| Crystal | Space group | Case | Method | Remark | D(E) averaged from about 0.4 eV below to about 0.4 eV above E<sub>F</sub> [states/eV per atom] |
|---|---|---|---|---|---|
| PtBiSb | R3, #146 | Si-for-Sb substitution (site 2 of 2), 1 in 8 | DFT-PBEsol | - | 0.314 |
| VTaNbC3 | P3m1 | Hf substituting for V, 1 in 4 | DFT-PBEsol | - | 0.387 |
| ordered SnS<sub>0.75</sub>Se<sub>0.75</sub>Te<sub>0.5</sub> | Pm, #6 | - | DFT-r2SCAN | - | 0.140 |
| ZrTa<sub>6</sub>C<sub>7</sub> | C2/m, #12 | N-for-C substitution (site 4 of 4), 1 in 21 | DFT-PBE | - | 0.306 |
| C15 HfZn<sub>2</sub> | - | Cu-for-Zn substitution, 6.25% Cu | DFT-PBEsol | - | 0.922 |
| SnGe | R-3m | - | SCAN | - | 0.072 |
| NbMoSSe<sub>3</sub> | P3m1, #156 | - | PBE+D3(BJ) | doubtful | 0.412 |
| NiCu2Al3 | P2/m | Fe substituting for Ni, 1 in 4 | DFT-PBE | - | 0.287 |